## HfO₄Ti (#7), uniaxial strain ∥ [100]: +0.5%
DFT-PBE results
remark: doubtful: the differences between the cells may be largely numerical noise or rounding
mean electron effective mass: 2.01 m_e

## CsKGe2Cl6 (P4/mmm)
DFT-PBE results
remark: doubtful: the result may have an error that comes from the set-up or the analysis
mean electron effective mass: 0.14 m_e

## AlB₂InN₄ (#6)
DFT-r2SCAN results
mean electron effective mass: 0.37 m_e

## Hf₅S₇Se₃ (#156)
optB88-vdW results
remark: doubtful: the gap is so narrow that the bands may be inverted
mean electron effective mass: 0.46 m_e

## HfTiS4 (P-3m1), +2.4% uniaxial strain along [0001]
PBE+D3(BJ) results
remark: doubtful: the gap is so narrow that the bands may be inverted
mean electron effective mass: 0.66 m_e

## NbO₄Y (#4), (001)-plane biaxial strain: -3%, cell clamped out of plane
DFT-PBEsol results
mean electron effective mass: 1.21 m_e

## Mg₂STe (#8)
DFT-PBE results
mean electron effective mass: 0.24 m_e

## ScAlN2 (P3m1), -1.2% uniaxial strain along [11-20]
DFT-PBEsol results
remark: doubtful
mean electron effective mass: 0.81 m_e

## AgAl₃Na₂O₆ (#15)
AM05 results
mean electron effective mass: 0.41 m_e

## Cd₄STe₃ (#8)
DFT (LDA) results
remark: doubtful: the gap is so narrow that the bands may be inverted
mean electron effective mass: 0.05 m_e

## InAl3O6 (R3)
DFT-r2SCAN results
mean electron effective mass: 0.39 m_e

## Te6O11Br2 (Cmcm), +4.5% shear strain between [001] and [010]
DFT-PBE results
mean electron effective mass: 0.93 m_e

## Al₂GaN₄Y (#156)
rSCAN results
mean electron effective mass: 0.28 m_e

## GeO₈SiSn₂ (#47)
DFT-r2SCAN results
mean electron effective mass: 0.25 m_e

## AlN₃ScY (#44)
DFT-PBEsol results
remark: doubtful
mean electron effective mass: 0.28 m_e

## AsHLi₄ (#88)
AM05 results
mean electron effective mass: 0.31 m_e